DFT results

At the r2SCAN level, Fe6Sn23 (Fm-3m) shows a compression modulus of 56 GPa.
At the LDA level, Ta11VN12 (R32, #155) shows a compression modulus of 379 GPa.
At the r2SCAN+rVV10 level, R-12 (CCl2F2) (Fdd2, #43) shows a compression modulus of 9 GPa.
According to r2SCAN+rVV10, Ag3BiTe4 (I-42m, #121) has a compression modulus of 45 GPa.
At the r2SCAN level, La3Ru2Sn3 (C2/m, #12) shows a compression modulus of 69 GPa.
At the r2SCAN+rVV10 level, alpha-sodium vanadium trioxide (C2/c, #15) shows a compression modulus of 37 GPa.
According to r2SCAN, YPd3Ga2 (P6/mmm, #191) has a compression modulus of 135 GPa.
According to r2SCAN+rVV10, RuSb7As24Te48 (Cm) has a compression modulus of 23 GPa.
At the r2SCAN+rVV10 level, TlNb12Te16 (P-3, #147) shows a compression modulus of 69 GPa.
According to r2SCAN, La5Ni2Al3 (Cmcm, #63) has a compression modulus of 52 GPa.
According to r2SCAN, Ru (Fm-3m) has a compression modulus of 333 GPa. As measured, Ru (P63/mmc) has a bulk modulus of 316 GPa.
At the r2SCAN+rVV10 level, stannic selenide (SnSe2) (Fdd2, #43) shows a compression modulus of 16 GPa.